Simulation summary

- HfSb in P213, (201) surface: r²SCAN specific surface energy 1.21 J/m2